{"compound": "RhPtCuAl", "space_group": "F4̄3m", "system": "external pressure of 9 GPa", "method": "GGA-PBE", "density of states within about 0.2 eV of the Fermi level [states/eV per atom]": 0.721, "mean Fermi velocity [10⁵ m/s]": 3.837}
{"compound": "TaWSe₂Te₂", "space_group": "P6̄m2", "system": "+1.5% (0001) biaxial strain, out-of-plane dimension fixed", "method": "PBE+D3(BJ)", "density of states within about 0.2 eV of the Fermi level [states/eV per atom]": 0.802, "energy relative to the unstrained cell [meV/atom]": 3.005, "mean in-plane stress, positive in tension [GPa]": 1.454}
{"compound": "KLiCu₂Br₆", "space_group": "I4̄m2", "system": "external pressure of 1.5 GPa", "method": "r²SCAN", "density of states within about 0.2 eV of the Fermi level [states/eV per atom]": 0.211}
{"compound": "CaBe2Ge2-type SrPt₂As₂", "system": "+1.5% strain along [100], no Poisson relaxation", "method": "GGA-PBEsol", "remark": "doubtful: the k-mesh, or the interpolation on it, may be too coarse", "density of states within about 0.2 eV of the Fermi level [states/eV per atom]": 0.617}
{"compound": "Ti2NbAl5", "space_group": "Pmm2", "method": "LDA", "density of states within about 0.2 eV of the Fermi level [states/eV per atom]": 0.505}
{"compound": "delta-titanium nitride", "system": "-1% biaxial strain parallel to (110)", "method": "LDA (VWN)", "density of states within about 0.2 eV of the Fermi level [states/eV per atom]": 0.399, "mean Fermi velocity [10⁵ m/s]": 7.324}
{"compound": "CoRh₃", "space_group": "Cmmm", "method": "GGA-PBEsol", "density of states within about 0.2 eV of the Fermi level [states/eV per atom]": 1.738, "mean Fermi velocity [10⁵ m/s]": 3.091, "spin polarisation near the Fermi level [%]": -32.48, "largest spin moment on one atom [μB]": 1.837}
{"compound": "tungsten triselenide", "space_group": "Pm3̄m", "method": "GGA-PBEsol", "density of states within about 0.2 eV of the Fermi level [states/eV per atom]": 0.683, "mean Fermi velocity [10⁵ m/s]": 5.980}
{"compound": "NbTiS₄", "space_group": "P6̄m2", "method": "PBE+D3(BJ)", "density of states within about 0.2 eV of the Fermi level [states/eV per atom]": 0.532}
{"compound": "HfTa", "space_group": "Cmmm", "method": "RPBE", "density of states within about 0.2 eV of the Fermi level [states/eV per atom]": 1.569, "mean Fermi velocity [10⁵ m/s]": 4.275}
{"compound": "RuNi2Si6", "space_group": "P-3m1", "system": "+1.5% shear strain between [11-20] and [1-100]", "method": "AM05", "density of states within about 0.2 eV of the Fermi level [states/eV per atom]": 0.254}
{"compound": "TiNbN₂", "space_group": "P4/mmm", "method": "r²SCAN", "density of states within about 0.2 eV of the Fermi level [states/eV per atom]": 0.469, "energy relative to the Pmm2 structure [meV/atom]": -94.63}
{"compound": "CdI2-type platinum diselenide", "method": "LDA (VWN)", "density of states within about 0.2 eV of the Fermi level [states/eV per atom]": 0.250}
{"compound": "germanium selenide", "space_group": "P6₃/mmc", "method": "r2SCAN+rVV10", "density of states within about 0.2 eV of the Fermi level [states/eV per atom]": 0.131}
{"compound": "PtIrNiAl", "space_group": "R3m", "method": "GGA-PBE", "density of states within about 0.2 eV of the Fermi level [states/eV per atom]": 0.991}
{"compound": "NaAu₂", "space_group": "Fd3̄m", "system": "external pressure of 5 GPa", "method": "LDA (VWN)", "remark": "doubtful", "density of states within about 0.2 eV of the Fermi level [states/eV per atom]": 0.219}